{"formula": "Ho2PtRu", "sg": "Fm-3m, #225", "xc": "r²SCAN", "mass that the first step takes up as Mg [%]": 1.9}
{"formula": "Mg3NdPt2", "sg": "P6/mmm, #191", "xc": "r²SCAN", "mass that the first step takes up as Mg [%]": 4.0}
{"formula": "CuOSc3", "sg": "Pm-3m, #221", "xc": "r²SCAN", "mass that the first step takes up as Mg [%]": 151.1}
{"formula": "Cu2OSc2Ti2", "sg": "I4/mmm, #139", "xc": "r²SCAN", "mass that the first step takes up as Mg [%]": 2.6}
{"formula": "C9CsNi3Y4", "sg": "Pmn21, #31", "xc": "r²SCAN", "mass that the first step takes up as Mg [%]": 69.2}
{"formula": "OY", "sg": "R-3m, #166", "xc": "r²SCAN", "mass that the first step takes up as Mg [%]": 7.7}
{"formula": "Al3CoNi2Y3", "sg": "P-62m, #189", "xc": "r²SCAN", "mass that the first step takes up as Mg [%]": 2.1}
{"formula": "CsY3ThNi3C9", "sg": "Pmn21", "xc": "r²SCAN", "mass that the first step takes up as Mg [%]": 58.4}
{"formula": "C3NaY", "sg": "Pmmn, #59", "xc": "r²SCAN", "mass that the first step takes up as Mg [%]": 241.6}
{"formula": "OTi3W", "sg": "Pm-3m, #221", "xc": "r²SCAN", "mass that the first step takes up as Mg [%]": 0.6}
{"formula": "HTeY2", "sg": "P63mc, #186", "xc": "r2SCAN+rVV10", "mass that the first step takes up as Mg [%]": 4.0}
{"formula": "alpha-NaFeO2-type HfN2Sr", "sg": "R-3m, #166", "xc": "r²SCAN", "mass that the first step takes up as Mg [%]": 8.3}